Simulation summary

We ran DFT (LDA) on Al₈CoCu₄Rh₃ (Imm2, orthorhombic) (remark: doubtful: it includes the strain energy of another functional's geometry) and found that its energy relative to the composition-weighted average of RhCuAl₂ and CoCuAl₂ in their Cmme forms is 5.089 meV atom⁻¹.